{"formula": "In4GaB2P7", "sg": "Imm2", "case": "+1% biaxial strain in the (010) plane", "xc": "r2SCAN", "photon energy at which the absorption coefficient reaches 10 μm⁻¹ [eV]": 2.322, "reflectance at 589 nm [%]": 34.55, "index of refraction at 589 nm": 3.824, "extinction coefficient at 589 nm": 0.314, "index of refraction at 193 nm": 1.477, "extinction coefficient at 193 nm": 2.704}
{"formula": "hexagonal TiNbGaC", "sg": "P-6m2", "xc": "PET-OMat-S (machine-learned potential)", "formation energy [eV per atom]": -0.69}